Simulation summary

r2SCAN molecular dynamics gives the recoil ejection of Ge(SH) from the surface of Ge(100)-(2×1), with one SH and one H on each dimer, and every SH on the same side of the row (COM kick to Ge(SH) along the outward normal, E_recoil = 6.926 eV, 3 Ge-Ge bonds to slab, group's Ge at depth 2.38 Å from topmost atom, A_cell = 1.28 nm², T = 0 K, one run) an Ek of Ge(SH) normal to the surface (t = 173.52 fs) of 0.73 eV and an Ek of Ge(SH) normal to the surface (t = 219.72 fs) of 0.54 eV.